Calculated properties

[DD-PBE0 on HSE06 geometries] 4H-SiC, Mg_Si-Sc_Si complex, 4H polytype, charge 0, spin 3/2, on the hexagonal site of Si and the quasi-cubic site of Si, about Cs symmetry, nucleus: Si with 4 C at 1.85 to 1.89 Å, 3.49 Å from the atom with the most spin, mean of 2 alike (remark: the ground state is unsure): site spin magnetisation (Voronoi-cell integration) = 0.004 electrons
[HSE06] monoclinic HfO2 in P21/c, Ta on Hf's site next to Y on Hf's site, charge +1, spin 1/2, about C1 symmetry, nucleus: Ta with 7 O at 1.90 to 2.20 Å, part of the defect, 3.71 Å from the atom with the most spin: site spin magnetisation (Voronoi-cell integration) = -0.001 electrons, s-orbital spin population in the atom's PAW sphere = -0.001 electrons, integrated d spin density inside the atomic PAW sphere = -0.001 electrons